Simulation summary

compound, symmetry, case, functional, result
LiAgGa2O4, P3m1, uniaxial [0001] strain of +1.2%, PBEsol, mean transverse normal strain -0.301 %
PbSO3, P21/m, +2.25% biaxial strain in the (010) plane, PBEsol, computed energy band gap 3.21 eV